Task: estimate the DFT (PBEsol) result for BaSnO$_3$ perovskite ((110) film at +2% biaxial strain, space group Ibam, pseudocubic axes a ≤ b) (remark: the same calculation in r2SCAN+rVV10 missed its lab check; its symmetry isn't settled; the gap is narrow, which makes responses unsure; r2SCAN+rVV10 missed a lab check of how strain shifts anatase's soft mode).
Answer: soft-mode fraction of the ionic dielectric tensor component ε$_{ion}$,aa 0.27, Δε$_{soft}$/ε$_{ion}$ along b 0.27 and fraction of the c-axis ionic permittivity due to the soft mode 0.36